compound, system, method, remark, onset of the O K-edge absorption (where the cross-section reaches 0.25 Mb) [eV], centroid of the O K-edge absorption (over 528 to 548 eV) [eV], peak energy of the O K-edge absorption (1st of 2 peaks) [eV], peak energy of the O K-edge absorption (2nd of 2 peaks) [eV]
"InGaZnO4 (amorphous, low density, 5.53 g/cm³)", "O atom (neighbours Ga at 1.90 Å (which has 4 O), Ga at 1.94 Å (5 O), Zn at 2.12 Å (5 O), In at 2.17 Å (6 O)), defect-free quenched configuration #5, spectral broadening 1 eV, measured ZnO peak used as the energy calibration standard", r²SCAN with a full core hole, such values missed their lab check; a learned potential made the glass, 532.58, 538.93, 534.4, 541.7